Simulation summary

Si5C3Ge2 in R3m | DFT (r2SCAN) | N(E) within ~0.4 eV of E_F: 0.164 states/eV per atom
ordered Ta0.5Nb0.5C in No. 156, point defect Ta_Nb (q = 0), 36-atom simulation cell | DFT (PBE) | N(E) within ~0.4 eV of E_F: 0.741 states/eV per atom
ordered TaW0.5Mo0.5C2 in No. 38, point defect v_C (q = 0) (next to 2 Mo, 3 Ta and 1 W), 24-atom simulation cell | DFT (PBE) | N(E) within ~0.4 eV of E_F: 0.474 states/eV per atom
WSiC2 in No. 186, point defect v_C (q = 0) (next to 3 Si and 1 W), 32-atom simulation cell | AM05 | N(E) within ~0.4 eV of E_F: 0.418 states/eV per atom